Calculated properties

With r²SCAN, we obtain for Mg15O48Ti16Zr in R3 (remark: the magnetic order is undecided) a largest atomic moment of 0.18 μB, a magnetisation of 0.03 T, a size of the spin polarisation at Fermi level of 98 % and a lead of parallel spins over the best other order of 2.1 meV per magnetic atom. With r²SCAN, we obtain for LiRu2O4 in Pnma (remark: the magnetic order is undecided) a largest atomic moment of 0.43 μB, a magnetisation of 0.00 T and a size of the spin polarisation at Fermi level of 0.00 %. Calculations on CoSiY in P4/nmm with r²SCAN yield a largest atomic moment of 0.09 μB, a magnetisation of 0.06 T, a size of the spin polarisation at Fermi level of 22 % and a lead of parallel spins over the best other order of 7 meV per magnetic atom. With r²SCAN, we obtain for CoPt6 in P-3m1 (remark: the magnetic order is undecided) a largest atomic moment of 2.22 μB, a magnetisation of 0.00 T, a size of the spin polarisation at Fermi level of 0.00 % and a lead of parallel spins over the best other order of -4 meV per magnetic atom.